Simulation summary

amorphous InGaZnO4, Zn atom (neighbours O at 1.90, 2.02, 2.03, 2.15 and 2.35 Å; nearest metal Zn at 2.72 Å; 3.85 Å from the defect) at interstitial H (charge 0; as H on metal; nearest metals Zn at 1.7 Å, Ga at 2.2 Å, Zn at 2.8 Å, Ga at 2.8 Å and Ga at 3.0 Å) by LAK on r2SCAN geometries (remark: a learned potential made the glass; this form is never the stable one in HSE06) → N_s↑ − N_s↓ in the atom's PAW sphere -0.002 electrons, p-orbital spin population in the atom's PAW sphere -0.001 electrons, d-orbital spin population in the atom's PAW sphere 0.005 electrons
a-Ga-Zn-O (cation ratio Ga:Zn = 1:5), Ga atom (neighbours O at 1.83, 1.86, 1.87 and 1.97 Å; nearest metal Zn at 2.99 Å; 4.58 Å from the defect) at an O vacancy (charge +1; the missing O was bonded to 1 Ga and 2 Zn; nearest metals Ga at 1.8 Å, Zn at 1.8 Å, Zn at 1.8 Å, Zn at 3.1 Å and Zn at 3.4 Å) by DFT-r2SCAN (remark: a learned potential made the glass; this form is never the stable one in HSE06) → N_s↑ − N_s↓ in the atom's PAW sphere 0.006 electrons, p-orbital spin population in the atom's PAW sphere 0.006 electrons, d-orbital spin population in the atom's PAW sphere 0.001 electrons
amorphous multicomponent oxide with In, Ga and Zn cations in a mole ratio of 1:1:4, Zn atom (neighbours O at 1.86, 1.90 and 2.01 Å; nearest metal Zn at 2.76 Å; 1.89 Å from the defect) at an O vacancy (charge +1; the missing O was bonded to 1 In and 3 Zn; nearest metals Zn at 1.7 Å, Zn at 1.7 Å, Zn at 1.9 Å, In at 2.4 Å and Ga at 3.6 Å) by DFT-r2SCAN (remark: a learned potential made the glass; this form is never the stable one in HSE06) → N_s↑ − N_s↓ in the atom's PAW sphere 0.006 electrons, p-orbital spin population in the atom's PAW sphere 0.025 electrons, d-orbital spin population in the atom's PAW sphere 0.031 electrons
amorphous multicomponent oxide with In, Ga and Zn cations in a mole ratio of 1:3:6, Zn atom (neighbours O at 1.92, 1.97 and 1.98 Å; nearest metal Zn at 2.99 Å; 1.75 Å from the defect) at an O vacancy (charge +1; the missing O was bonded to 1 Ga and 2 Zn; nearest metals Zn at 1.8 Å, Ga at 1.8 Å, Ga at 2.8 Å, Zn at 2.9 Å and Zn at 3.4 Å) by HSE06 on r2SCAN geometries (remark: a learned potential made the glass; it may ionize in a larger cell; this form is never the stable one in HSE06) → N_s↑ − N_s↓ in the atom's PAW sphere 0.057 electrons, p-orbital spin population in the atom's PAW sphere 0.046 electrons, d-orbital spin population in the atom's PAW sphere 0.002 electrons
a-In-Ga-O (cation ratio In:Ga = 3:1), O atom (neighbours Ga at 1.84 Å (which has 4 O), In at 2.17 Å (5 O), In at 2.25 Å (5 O), In at 2.42 Å (5 O); 3.09 Å from the defect) at an O vacancy (charge +1; the missing O was bonded to 4 In; nearest metals In at 2.0 Å, In at 2.2 Å, In at 2.3 Å, In at 3.0 Å and Ga at 3.2 Å) by LAK on r2SCAN geometries (remark: a learned potential made the glass; it may ionize in a larger cell; this form is never the stable one in HSE06) → N_s↑ − N_s↓ in the atom's PAW sphere 0.009 electrons, p-orbital spin population in the atom's PAW sphere 0.049 electrons
amorphous multicomponent oxide with In, Ga and Zn cations in a mole ratio of 1:2:1, O atom (neighbours Ga at 1.87 Å (which has 4 O), Ga at 2.03 Å (6 O), Zn at 2.11 Å (4 O), In at 2.28 Å (4 O); 4.24 Å from the defect) at an O vacancy holding one H (charge 0; as H on metal; the missing O was bonded to 1 In and 2 Ga; nearest metals Ga at 1.9 Å, In at 2.6 Å, Ga at 2.7 Å, In at 3.0 Å and In at 3.6 Å) by DFT-r2SCAN (remark: a learned potential made the glass; this form is never the stable one in HSE06) → N_s↑ − N_s↓ in the atom's PAW sphere 0.007 electrons, p-orbital spin population in the atom's PAW sphere 0.063 electrons
amorphous In-Ga-Zn oxide (In:Ga:Zn = 1:4:1), In atom (neighbours O at 2.17, 2.19, 2.21, 2.29, 2.29 and 2.34 Å; nearest metal Ga at 3.18 Å; 2.3 Å from the defect) at an O vacancy holding one H (charge 0; as H on metal; the missing O was bonded to 1 In, 2 Ga and 1 Zn; nearest metals Ga at 1.8 Å, Zn at 2.1 Å, In at 2.3 Å, Ga at 2.5 Å and Ga at 3.5 Å) by LAK on r2SCAN geometries (remark: a learned potential made the glass; it may ionize in a larger cell; this form is never the stable one in HSE06) → N_s↑ − N_s↓ in the atom's PAW sphere 0.008 electrons, p-orbital spin population in the atom's PAW sphere 0.002 electrons, d-orbital spin population in the atom's PAW sphere 0.000 electrons
a-Ga-Zn-O (cation ratio Ga:Zn = 5:1), Ga atom (neighbours O at 1.80, 1.83, 1.88 and 1.89 Å; nearest metal Ga at 3.07 Å; 4.41 Å from the defect) at an O vacancy holding one H (charge 0; as H on metal; the missing O was bonded to 3 Ga; nearest metals Ga at 1.6 Å, Ga at 1.7 Å, Ga at 1.9 Å, Zn at 3.2 Å and Ga at 3.3 Å) by DFT-r2SCAN (remark: a learned potential made the glass; this form is never the stable one in HSE06) → N_s↑ − N_s↓ in the atom's PAW sphere 0.011 electrons, p-orbital spin population in the atom's PAW sphere 0.011 electrons, d-orbital spin population in the atom's PAW sphere 0.002 electrons
amorphous multicomponent oxide with In, Ga and Zn cations in a mole ratio of 1:1:2, In atom (neighbours O at 1.99, 2.10, 2.13, 2.14 and 2.16 Å; nearest metal Zn at 3.03 Å; 4.24 Å from the defect) at interstitial H (charge 0; as H on metal; nearest metals Zn at 1.7 Å, In at 2.2 Å, Zn at 2.4 Å, Zn at 2.6 Å and Zn at 3.2 Å) by DFT-r2SCAN (remark: a learned potential made the glass; the structure isn't a minimum in HSE06; this form is never the stable one in HSE06) → N_s↑ − N_s↓ in the atom's PAW sphere -0.001 electrons, p-orbital spin population in the atom's PAW sphere 0.000 electrons, d-orbital spin population in the atom's PAW sphere 0.001 electrons
amorphous multicomponent oxide with In, Ga and Zn cations in a mole ratio of 10:1:1, H atom (neighbours Zn at 1.83 Å (which has 5 O), In at 2.44 Å (5 O); nearest O at 2.24 and 2.49 Å) with the most spin in its sphere at interstitial H (charge 0; as H on metal; nearest metals Zn at 1.8 Å, In at 2.4 Å, Ga at 2.7 Å, In at 3.0 Å and Ga at 3.1 Å) by HSE06 on r2SCAN geometries (remark: a learned potential made the glass; this form is never the stable one in HSE06) → N_s↑ − N_s↓ in the atom's PAW sphere 0.283 electrons
a-In-Zn-O (cation ratio In:Zn = 1:1), In atom (neighbours O at 2.09, 2.11, 2.11, 2.19 and 2.19 Å; nearest metal Zn at 3.00 Å; 2.99 Å from the defect) at interstitial H (charge 0; as H on metal; nearest metals Zn at 1.7 Å, Zn at 1.8 Å, In at 3.0 Å, In at 3.1 Å and Zn at 3.2 Å) by LAK on r2SCAN geometries (remark: a learned potential made the glass; the structure isn't a minimum in HSE06; this form is never the stable one in HSE06) → N_s↑ − N_s↓ in the atom's PAW sphere -0.002 electrons, p-orbital spin population in the atom's PAW sphere -0.003 electrons, d-orbital spin population in the atom's PAW sphere 0.000 electrons
amorphous multicomponent oxide with In, Ga and Zn cations in a mole ratio of 3:1:2, In atom (neighbours O at 2.08, 2.11, 2.13, 2.21 and 2.22 Å; H at 2.08 Å; nearest metal Zn at 3.09 Å; 2.08 Å from the defect) at interstitial H (charge 0; as H on metal; nearest metals Zn at 1.9 Å, In at 2.1 Å, In at 2.4 Å, Zn at 2.8 Å and In at 3.3 Å) by HSE06 on r2SCAN geometries (remark: a learned potential made the glass; the structure isn't a minimum in HSE06; this form is never the stable one in HSE06) → N_s↑ − N_s↓ in the atom's PAW sphere -0.012 electrons, p-orbital spin population in the atom's PAW sphere -0.008 electrons, d-orbital spin population in the atom's PAW sphere 0.011 electrons